Simulation summary

nitrogen substituting for oxygen in amorphous InGaZnO4 with a low density of 5.53 g/cm³, O site, original bond lengths 1.87 Å (Ga) and 2.11, 2.24, 2.42 Å (In) | HSE06 (relaxed in HSE06) (remark: a learned potential made the glass; not checked against measurements, and a related check on crystals missed; the RPA puts such levels lower in energy; one site in one model; includes a lasting rearrangement of the glass) | transition level (+1/-1) below Ec: 0.64 eV